{"formula": "tetragonal Fe₂CoF₈", "sg": "#121", "xc": "r2SCAN+U shifted to the HSE06 gap", "refractive index at long wavelengths": 1.66, "electronic permittivity": 2.76, "refractive index at 589 nm": 1.70, "birefringence at long wavelengths": 0.025, "birefringence at 589 nm": 0.027, "Abbe number": 26}
{"formula": "monoclinic BaCl₂·2H₂O", "sg": "#14", "xc": "r2SCAN shifted to the HSE06 gap", "refractive index at long wavelengths": 1.67, "electronic permittivity": 2.77, "refractive index at 589 nm": 1.68, "birefringence at long wavelengths": 0.026, "birefringence at 589 nm": 0.028, "Abbe number": 52, "measured": "refractive index = 1.646 (monoclinic)"}
{"formula": "monoclinic Mn₃CoLi₄O₈", "sg": "#12", "xc": "r2SCAN+U shifted to the HSE06 gap", "refractive index at long wavelengths": 2.18, "electronic permittivity": 4.75, "refractive index at 589 nm": 2.34, "birefringence at long wavelengths": 0.182, "birefringence at 589 nm": 0.222, "onset of direct absorption at 1 per μm [eV]": 2.29}
{"formula": "orthorhombic Ho₂BaS₄", "sg": "#62", "xc": "r2SCAN+rVV10 shifted to the HSE06 gap", "refractive index at long wavelengths": 2.35, "electronic permittivity": 5.50, "refractive index at 589 nm": 2.46, "birefringence at long wavelengths": 0.047, "birefringence at 589 nm": 0.060, "onset of direct absorption at 1 per μm [eV]": 3.41}